DFT results

According to transition-state theory on RPBE//r²SCAN+rVV10, the reaction (O)2GaMe* + H2O → (O)2Ga(OH)* + CH4 (co-reactant's ligand exchange; following O-H* + GaMe3 → O-GaMe2* + CH4 and then O-H* + O-GaMe2* → (O)2GaMe* + CH4; the grafted Ga is bonded to two O and two OH of the surface) on β-Ga2O3(010), hydroxylated, terminal OH 5.8 nm⁻², bridging OH 5.8 nm⁻² (1.37 nm² surface cell) (remark: r2SCAN+rVV10 missed its lab check on barriers; a higher saddle may lie on the way; a lower path may exist; the barrier may be largely the molecule's release from another site) has a log10 of the surface reaction rate constant in s⁻¹, starting from the adsorbed state, at 400 °C of 2.6.
According to transition-state theory on optB88-vdW//r²SCAN+rVV10, the reaction [C4H9O3P]H* + MoCl5 → [C4H9O3P]MoCl4* + HCl at a full inhibitor layer of butylphosphonic acid (bound by BuPO3H2 + H* → PC4H10O3* + H2; 5.1 per nm²) on 2×1-reconstructed Si(100) with both atoms of each dimer terminated by one H apiece (cell footprint 1.18 nm², gas pressure set to 10 Pa) (remark: not checked against measurements; from a constrained structure, not a true saddle; its electronic state is in doubt; the true top may be higher; with estimated vibrations) has an Ea(from adsorbed state, 400 °C) in the Arrhenius rate law of 2.62 eV, a log10 of the surface reaction rate constant relative to the adsorbed state, k in s⁻¹, T = 400 °C of -6.9 and a log10 of the reactive sticking probability at 400 °C of -17.6.
At the rev-vdW-DF2 level, the band of the scissor of NH2 bonded to two Si (one mode per cell) at the reacting site after the step N-MoF5* + NH3 → N-MoF4(NH2)* + HF (earlier: MoF6 binds at N-H and loses F as HF; one surface proton had also moved) on (0001) surface of β-Si3N4 bearing 6.0 NH2 and 6.0 NH per square nanometer (cell area 1.5 nm²) (remark: not checked against measurements; the product may have lower forms) shows an IR intensity per cell from the dynamic dipole normal to the surface of 17 km/mol.
At the transition-state theory on PBEsol level, an isolated platinum adatom at a B step on Pt(111) (remark: the same calculation in r2SCAN+rVV10 missed its lab check on barriers) shows a rate constant k(25 °C) per path for hops along the step's lower edge of 0.18 s⁻¹, a rate constant k(100 °C) per path for hops along the step's lower edge of 75 s⁻¹, a rate constant k(250 °C) per path for hops along the step's lower edge of 70000 s⁻¹ and a rate constant k(400 °C) per path for hops along the step's lower edge of 3.1e+06 s⁻¹.
According to ωB97X-D3(BJ), gaseous MnI(CO) (name: carbonyliodomanganese) has a Mn-I internuclear distance of 2.510 angstrom, a Mn-C internuclear distance of 1.934 angstrom and a carbon–manganese–iodine angle of 180 deg.
According to RPBE, TaN [P-6m2] (WC-type structure, in biaxial tension in (10-10), equal strains in the plane, free along its normal) (remark: not checked against measurements) has a theoretical strength σth under biaxial loading (first maximum of true stress vs. strain) of 51.0 GPa and a biaxial ε_eng at σ_peak of 15 %.
According to ωB97M-V//ωB97X-D3(BJ), the gas-phase ion-pair formation e⁻ + MoMeCl4 → MoMeCl3⁺ + Cl⁻ + e⁻ (remark: not checked against measurements) has an Eth (thermochemical, 0 K) of 6.95 eV.
According to RPBE//rev-vdW-DF2, *CH2C(O)CHCC(C)CC → *CHC(O)CHCC(C)CC + *H over Ru(10-11) has an Ea from the adsorbed reactant of 0.62 eV.